{"compound": "a-InGaZnO4 (low density, 5.24 g/cc)", "system": "O atom (bonded to 1 In, 1 Ga and 1 Zn; 3.55 Å from the defect) at an O vacancy (charge 0; the missing O was bonded to 1 In, 1 Ga and 1 Zn; nearest metals Ga at 1.5 Å, Zn at 1.7 Å, In at 2.3 Å, Zn at 3.0 Å and Zn at 3.2 Å)", "method": "r2SCAN", "remark": "such values missed their lab check; a learned potential made the glass; the structure isn't a minimum in HSE06", "C_Q(¹⁷O) [MHz]": -3.86, "asymmetry η_Q of the quadrupole coupling tensor": 0.74}